Simulation summary

Crystal  Theory  Height of Cu relative to the top atomic plane of the clean surface [Å]  off-centre displacement of the copper atom [Å]  Cu–Rh nearest-neighbour distance [Å]  Bader net atomic charge Q(Cu) [e]  Maximum displacement of the host atoms [Å]
Cu in place of one Rh atom 1.2 Å below the Rh(110) surface  rev-vdW-DF2  -1.24  0.04  2.61  0.21  0.03